DFT results

YTh3 (space group C2/m, no. 12)
functional: r2SCAN+rVV10, for the best-conducting or the mean polarisation
energy of the lowest plasmon for the best-conducting or the mean polarisation: 12.10 eV

BaSnSb2 (space group I4/mcm)
functional: r2SCAN+rVV10, for the best-conducting or the mean polarisation
remark: above a zero of ε1 at 0.37 eV that is too damped to count
energy of the lowest plasmon for the best-conducting or the mean polarisation: 11.64 eV

Pr4SiSe3 (space group I4/mmm, no. 139)
functional: r2SCAN+rVV10, for the best-conducting or the mean polarisation
remark: above a zero of ε1 at 1.47 eV that is too damped to count
energy of the lowest plasmon for the best-conducting or the mean polarisation: 14.31 eV

Fe2Co3 (space group I4/mmm, no. 139)
functional: r2SCAN, for the best-conducting or the mean polarisation
remark: above a zero of ε1 at 2.11 eV that is too damped to count
energy of the lowest plasmon for the best-conducting or the mean polarisation: 8.82 eV

Zr3Cu2Zn (space group Fd-3m)
functional: r2SCAN, for the best-conducting or the mean polarisation
energy of the lowest plasmon for the best-conducting or the mean polarisation: 15.66 eV

Y4BiTe3 (space group R-3m)
functional: r2SCAN+D4, for the best-conducting or the mean polarisation
energy of the lowest plasmon for the best-conducting or the mean polarisation: 1.59 eV

Pd2SbTe (space group P-6m2, no. 187), wavelength: 633, thickness: 10
functional: r2SCAN, for the best-conducting or the mean polarisation
remark: above a zero of ε1 at 3.82 eV that is too damped to count
energy of the lowest plasmon for the best-conducting or the mean polarisation: 16.76 eV

kagome iron monogermanide
functional: r2SCAN, for the best-conducting or the mean polarisation
remark: above a zero of ε1 at 1.29 eV that is too damped to count
energy of the lowest plasmon for the best-conducting or the mean polarisation: 18.98 eV

HoMn2PN (space group Cmcm, no. 63)
functional: r2SCAN, for the best-conducting or the mean polarisation
remark: above a zero of ε1 at 0.86 eV that is too damped to count
energy of the lowest plasmon for the best-conducting or the mean polarisation: 18.11 eV

UCoSn (space group P-62m, no. 189)
functional: r2SCAN, for the best-conducting or the mean polarisation
remark: above a zero of ε1 at 0.33 eV that is too damped to count
energy of the lowest plasmon for the best-conducting or the mean polarisation: 15.32 eV

VWNi6 (space group Pmm2, no. 25), wavelength: 633, thickness: 10
functional: r2SCAN, for the best-conducting or the mean polarisation
remark: above a zero of ε1 at 0.63 eV that is too damped to count
energy of the lowest plasmon for the best-conducting or the mean polarisation: 15.34 eV

Au3TiTe4 (space group P-43m, no. 215)
functional: r2SCAN, for the best-conducting or the mean polarisation
remark: above a zero of ε1 at 0.87 eV that is too damped to count
energy of the lowest plasmon for the best-conducting or the mean polarisation: 14.61 eV

ScHf3N4 (space group Pm-3m)
functional: r2SCAN, for the best-conducting or the mean polarisation
energy of the lowest plasmon for the best-conducting or the mean polarisation: 2.98 eV

SrPtSn (space group Pnma, no. 62), wavelength: 827, thickness: 10
functional: r2SCAN, for the best-conducting or the mean polarisation
remark: above a zero of ε1 at 2.42 eV that is too damped to count
energy of the lowest plasmon for the best-conducting or the mean polarisation: 12.03 eV

SrNiAs2 (space group Cmcm, no. 63)
functional: r2SCAN+rVV10, for the best-conducting or the mean polarisation
remark: above a zero of ε1 at 3.03 eV that is too damped to count
energy of the lowest plasmon for the best-conducting or the mean polarisation: 15.28 eV

Rh3Te2 (space group Cmcm, no. 63)
functional: r2SCAN, for the best-conducting or the mean polarisation
remark: above a zero of ε1 at 4.60 eV that is too damped to count
energy of the lowest plasmon for the best-conducting or the mean polarisation: 21.67 eV

Li2PdIn (space group F-43m, no. 216)
functional: r2SCAN, for the best-conducting or the mean polarisation
remark: above a zero of ε1 at 4.07 eV that is too damped to count
energy of the lowest plasmon for the best-conducting or the mean polarisation: 6.98 eV

Dy6Ni2Ga (space group Immm)
functional: r2SCAN, for the best-conducting or the mean polarisation
remark: above a zero of ε1 at 0.75 eV that is too damped to count
energy of the lowest plasmon for the best-conducting or the mean polarisation: 13.30 eV

YCo2Ge2 (space group I4/mmm, no. 139), wavelength: 633, thickness: 10
functional: PBEsol, for the best-conducting or the mean polarisation
energy of the lowest plasmon for the best-conducting or the mean polarisation: 1.70 eV

1T-niobium(IV) telluride
functional: r2SCAN+rVV10, for the best-conducting or the mean polarisation
remark: above a zero of ε1 at 0.92 eV that is too damped to count
energy of the lowest plasmon for the best-conducting or the mean polarisation: 18.26 eV

Rh2IrTe6 (space group C2/m, no. 12)
functional: r2SCAN, for the best-conducting or the mean polarisation
remark: above a zero of ε1 at 0.29 eV that is too damped to count
energy of the lowest plasmon for the best-conducting or the mean polarisation: 18.98 eV

Ca3GeN (space group Pm-3m, no. 221)
functional: r2SCAN, for the best-conducting or the mean polarisation
remark: above a zero of ε1 at 1.52 eV that is too damped to count
energy of the lowest plasmon for the best-conducting or the mean polarisation: 6.59 eV

Heusler AgAuZn2, wavelength: 633, thickness: 10
functional: r2SCAN, for the best-conducting or the mean polarisation
remark: above a zero of ε1 at 6.75 eV that is too damped to count
energy of the lowest plasmon for the best-conducting or the mean polarisation: 11.38 eV

TiCo3Ga2 (space group P-3m1)
functional: r2SCAN, for the best-conducting or the mean polarisation
remark: above a zero of ε1 at 0.81 eV that is too damped to count
energy of the lowest plasmon for the best-conducting or the mean polarisation: 16.64 eV